[r2SCAN+rVV10] L21 InAg2Sc: net magnetic moment μ = 0.0 μB per atom